First-principles data

GGA-PBEsol predicts that TaNbMoP3 [#156] has a N(E) within ~0.4 eV of EF of 0.353 states/eV per atom.
GGA-PBEsol predicts that a (100)-cut slab of CaNi2Ga2 (~8 Å thick, outermost Ca replaced by Li) has a work function φ of 4.25 eV.